Compound & Symmetry & Method & Density ρ [g/cm3] & ⟨dNN⟩ [Å] & Average distance from the Si site to its 5 nearest neighbors [Å] \\
\hline
BaIn6Si2 & P4/mmm & DFT-r2SCAN & 6.260 & 2.947 & 2.809 \\